monoclinic manganese indium titanium sulfide MnIn₂Ti₂S₆ in C2/m, No. 12 by r²SCAN => field gradient Vzz (Mn) -1.67 ×10²¹ V/m², field gradient's asymmetry (Mn) 0.69, quadrupole coupling size (Mn) 13.3 MHz, highest NQR line (Mn) 3.72 MHz, field gradient Vzz (In) -3.88 ×10²¹ V/m², field gradient's asymmetry (In) 0.32
monoclinic C₁₃H₁₀O₄S₂ in P2₁/m, No. 11 by r2SCAN+rVV10 => mean Bader charge (C) 0.10 e, mean Bader charge (H) 0.07 e, mean Bader charge (O) -1.27 e, mean Bader charge (S) 1.55 e
tetragonal scandium gold antimonide ScAu₂Sb in P4/mmm, No. 123 by r²SCAN => shear modulus 24.0 GPa, Young's modulus 66.8 GPa, Poisson ratio 0.39, density 11.7 g/cm³, hydrostatic bulk modulus 103 GPa, universal anisotropy index 0.47
tetragonal lanthanum europium sulfide La₂EuS₄ in I4̄2d, No. 122 by HSE06 => calculated band gap 1.78 eV